DFT results

We ran r2SCAN+rVV10 on 1L-WTeS/1L-MoSTe and found that its binding energy is 18.3 meV/Å², its spacing is 3.64 Å and its interface dipole is 0.149 eV. We ran r2SCAN+rVV10 with HSE06 band edges on a TiAl(101) (P4/mmm)/BAs(111)A (F-43m) Schottky contact, fit 3 (remark: this method failed a lab check: a barrier's change between two metals on one substrate) and found that its electron barrier is 1.09 eV and its hole barrier is 0.663 eV. When the NaF(100) (Fm-3m)/KAlF4(001) (P4/mbm) interface is calculated with r2SCAN+rVV10, the work of separation is 0.194 J/m², the shortest distance across is 2.83 Å and the interface dipole is 0.624 eV. We ran r2SCAN on Al2ZnRe6 [I4/mmm] and found that its calculated band gap is 0.0 eV. We ran r2SCAN+rVV10 on R-3m Bi3Se4(0001) on P-3m1 HfSe2(0001) and found that its shortest distance across is 3.51 Å and its interface dipole is -0.370 eV. We ran HSE06 with spin–orbit coupling on the interface of Ga0.0625In0.9375As with In0.25Al0.75As0.25Sb0.75 on InAs(001) and found that its electron barrier from the first layer into the second is 1.40 eV, its hole barrier from the first layer into the second is -0.219 eV, its calculated first layer's gap is 0.277 eV and its calculated second layer's gap is 1.46 eV. When the interface of Ga0.3125In0.6875As with In0.75Ga0.25As0.5P0.5 on In0.75Al0.25As(001) is calculated with HSE06 with spin–orbit coupling, the electron barrier from the first layer into the second is 0.231 eV, the hole barrier from the first layer into the second is 0.150 eV, the calculated first layer's gap is 0.405 eV and the calculated second layer's gap is 0.786 eV. When the RuO2(110) (P42/mnm)/Ta(110) (Im-3m) interface is calculated with r2SCAN+rVV10, the work of separation is 4.95 J/m², the shortest distance across is 1.88 Å and the contact potential is 0.526 eV. We ran HSE06 with spin–orbit coupling on Al0.4375Ga0.5625N/AlN on AlN(0001) (remark: this method failed a lab check: barrier for holes) and found that its hole barrier from the first layer into the second is 0.476 eV. We ran r2SCAN+rVV10 with HSE06 band edges on an Al(111) (Fm-3m)/CaF2(111) (Fm-3m) Schottky contact, fit 2 (remark: this method failed a lab check: a barrier's change between two metals on one substrate) and found that its electron barrier is 2.69 eV and its hole barrier is 6.80 eV. We ran r2SCAN+rVV10 on Fm-3m PbF2(110) on Ia-3d Y3Al5O12(110) and found that its shortest distance across is 1.72 Å. We ran r2SCAN+rVV10 with HSE06 band edges on a La2O3(0001) (P-3m1)/MnPS3(001) (C2/m) heterostructure and found that its valence offset (film less substrate) is 0.595 eV and its conduction offset (film less substrate) is 2.88 eV. When the NbN(10-10) (P-6m2)/HfMo2(110) (Fd-3m) interface is calculated with r2SCAN+rVV10, the work of separation is 4.20 J/m², the shortest distance across is 1.98 Å and the contact potential is 1.30 eV. When the CoSn2(101) (I4/mcm)/Ba2BiSbO6(10-14) (R-3) interface is calculated with r2SCAN+rVV10 (remark: this method failed a lab check: work of separation), the work of separation is 0.833 J/m². We ran HSE06 with spin–orbit coupling on the interface of GaSb0.8125As0.1875 with AlAs on In0.36Ga0.64As(110) and found that its electron barrier from the first layer into the second is 0.0781 eV, its hole barrier from the first layer into the second is 1.31 eV, its calculated first layer's gap is 0.487 eV and its calculated second layer's gap is 1.87 eV. When AlRe6Zr6Si5 [P-62c] is calculated with r2SCAN, the density is 10.44 g/cm³, the energy above competing phases is 24 meV/atom, the cohesive energy is 6.67 eV/atom and the states at Fermi level is 0.39 per eV per atom.